## K₃BrCl₂ (P3̄m1, #164)
r2SCAN results
E_form: -2.2 eV per atom

## (100) Zr₅N₂ surface (C2/c, #15)
r2SCAN+rVV10 results
vacuum work function: 3.1 eV

## Ge₃As₂Te₆ (R3̄m, #166), spin polarisation off
r2SCAN+rVV10 results
average volume per atom: 27 Å^3/atom

## Sn₂Te₅ (C2/m, #12)
r2SCAN results
theoretical volume deformation potential aV of the bandgap: 6.50 eV
theoretical change in the minimum direct gap per unit volumetric strain: 2.62 eV

## (001) Fe₅CoGa₂ surface (P4̄m2, #115)
r2SCAN results
surface energy per unit area: 2.1 J m⁻²

## (013) Y₁₂Ag₅In surface (Immm, #71)
r2SCAN results
surface energy per unit area: 1.1 J m⁻²

## (100) Zn₂MnTa₂O₈ surface (C2/c, #15)
r2SCAN+rVV10 results
electron affinity (semilocal DFT): 1.89 eV
ionization potential (semilocal DFT): 4.35 eV

## Co₁₀GaB₃ (Fm3̄m, #225), Heᵢ center
r2SCAN results
binding energy (BE) of one additional He atom: -2.06 eV
ΔV on adding one He atom: 3.4 Å^3
change in total cell magnetisation on addition of one helium atom: -0.27 μ_B